The neutral O vacancy in alpha-WO3 (P4/nmm, tetragonal) (2c position, (x, y, z) = (0.25, 0.25, 0.51), oxygen-rich environment) was studied in DFT (r2SCAN) (remark: Another defect let the crystal relax to a form that is 6 meV per atom lower, so the crystal is unstable at 0 K, and these numbers are for the undistorted form), where its defect formation energy equals 2.18 eV.
Within DFT (r2SCAN), a neutral Na vacancy in NaHSO4 (P21/c) (Na-rich) is found to have a defect formation energy of 6.15 eV.
The neutral In vacancy in CaIn2 (P63/mmc, hexagonal) (indium chemical potential at its upper limit) was studied in DFT (r2SCAN), where its defect formation energy equals 1.72 eV.
A neutral Ba vacancy in Ba(BF4)(PF6) (P-62m) (site 2d at 1/3 2/3 0.5, Ba-rich) was studied in DFT (r2SCAN), where its defect formation energy equals 16.04 eV.
Within DFT (r2SCAN), the neutral Si vacancy in Fe2MnSi (Fm-3m, cubic) (silicon chemical potential at its upper limit) (remark: ends as Fe on Si's site beside a vacancy of Fe) is found to have a defect formation energy of 3.16 eV.
Within DFT (r2SCAN), the neutral O vacancy in Ba10Cu5O17 (P-1, triclinic) (2i site at (0.41, 0.3, 0.7), O-rich conditions) is found to have a defect formation energy of 0.29 eV.
The neutral Se vacancy in CaCuSeF (P4/nmm, tetragonal) (selenium chemical potential at its upper limit) was studied in DFT (r2SCAN), where its defect formation energy equals 2.82 eV.
The neutral Ta vacancy in hexagonal TaSi2 (tantalum chemical potential at its upper limit) was studied in DFT (r2SCAN), where its defect formation energy equals 3.51 eV.
A neutral V vacancy in V5Ge3 (I4/mcm) (site 16k at 0.08 0.23 0, V-rich) was studied in DFT (r2SCAN), where its defect formation energy equals 1.97 eV.
The neutral Si vacancy in Sr3Ga3SbSi2O14 (P321, trigonal) (silicon chemical potential at its upper limit) was studied in DFT (r2SCAN), where its defect formation energy equals 12.89 eV.
The neutral Si vacancy in Fe3Si (Fm-3m, cubic) (silicon chemical potential at its upper limit) was studied in DFT (r2SCAN) (remark: ends as Fe on Si's site beside a vacancy of Fe), where its defect formation energy equals 2.06 eV.
The neutral Se vacancy in Mg3TeSe2 (Cc, monoclinic) (4a site (0.39, 0.42, 0.13), Se-rich conditions) was studied in r²SCAN+rVV10, where its defect formation energy equals 4.51 eV.
A neutral Be vacancy in Ag2BeSnSe4 (I-4) (Be-rich) was studied in r²SCAN+rVV10, where its defect formation energy equals 2.81 eV.
The neutral Mg vacancy in cubic Laves phase GdMg2 (magnesium chemical potential at its upper limit) was studied in DFT (r2SCAN), where its defect formation energy equals 1.26 eV.
The neutral Mn vacancy in Sr4MnTiO8 (Cmmm, orthorhombic) (manganese chemical potential at its upper limit) was studied in r²SCAN+U, where its defect formation energy equals 10.15 eV.
The neutral P vacancy in CuPN2 (I-42d, tetragonal) (phosphorus chemical potential at its upper limit) was studied in DFT (r2SCAN), where its defect formation energy equals 5.52 eV.